Computed values

PBE+D3(BJ) predicts that a sheet of In2SeS (space group R3m) (2 layers) has a computed VBM–CBM gap of 1.17 eV. r2SCAN meta-GGA predicts that Hf2CoNi3Si4 (space group Cm) (remark: doubtful: it includes the strain energy of another functional's geometry) has a formation energy from the elements of -0.74 eV per atom. Measurements on Ni (Fm-3m) find a mean surface energy of 1.86 J/m² (in ultra high vacuum or helium). EAM (force field) predicts that a (111)-oriented surface of fcc nickel (22.3 Å film) has a surface energy γ of 1.44 J m⁻². r²SCAN+rVV10 gives the point defect Si_As (site 5 of 6) in In2AlAs3 (space group P3m1) (1 in 24) (remark: doubtful: the moment doesn't fit the electron count, so bands are partly filled on this k-mesh) a net spin magnetic moment per cell of 0.556 μB and a largest local spin magnetic moment μ_spin of 0.082 μB. vdW-DF-C09 predicts that the (010) surface of RhMnS4 (space group P21/c) (8.2 Å film) has a vacuum work function of 4.80 eV. DFT (PBE) gives Fe2PtPdB2 (space group Fmm2) a DOS within ~0.4 eV of E_F of 0.651 states/eV per atom, a spin polarization around the Fermi energy of -39.84 % and a largest local spin magnetic moment μ_spin of 2.388 μB. DFT (PBE) gives YLaSiGeO7 (space group P1) (remark: doubtful: it includes the strain energy of another functional's geometry) an enthalpy of mixing ΔH_mix from the C2 end members YLaSi2O7 and YLaGe2O7 of 5.651 meV atom⁻¹. DFT (PBE) gives AlBN2 (space group P3m1) an atomic volume of 8.4 Å^3/atom.